DFT results

Compound  Case  Functional  Remark  Intensity-weighted centroid of the harmonic frequencies [cm⁻¹]
amorphous SiO2 with 4.1 OH per nm²  band of the bend of CH bonded to two C and Ru (mixed with the C-C stretch of CH bonded to two C and Ru; the highest in wavenumber of 3 such; 2 modes per cell) at the reacting site before the step O-H* + O-Ru(EtCp)* → (O)2Ru* + EtCpH (earlier: Ru(EtCp)(dmpd) binds at O-H and loses dmpd as Hdmpd; dmpd = 2,4-dimethylpentadienyl), 1.5 nm² cell  rev-vdW-DF2  such values missed their lab check in r2SCAN+rVV10; one small patch, and a learned potential made the glass  1201